Calculated properties

Y6As3P2Te in C2/m
functional: DFT-r2SCAN
mean Bader basin volume (Y): 15.6 Å³
mean Bader basin volume (As): 33.8 Å³
mean Bader basin volume (P): 32.6 Å³
mean Bader basin volume (Te): 37.5 Å³

Na2ZrGeTe4 in P2/m
functional: r2SCAN+rVV10 shifted to the HSE06 gap
refractive index at 589 nm (at 3° from a): 2.16
refractive index at 589 nm (along b): 3.05
refractive index at 589 nm (nearly perpendicular to the ab plane): 3.34

Rb2CoBr2F2 in C2/m
functional: r2SCAN+U+rVV10 shifted to the HSE06 gap
refractive index at long wavelengths: 1.67
electronic permittivity: 2.78
refractive index at 589 nm: 1.69
birefringence at long wavelengths: 0.074
birefringence at 589 nm: 0.083
Abbe number: 43

MoCr3N in Pm-3m
functional: DFT-r2SCAN
elastic constant (C11): 349 GPa
elastic constant (C12): 90.3 GPa
elastic constant (C44): 116 GPa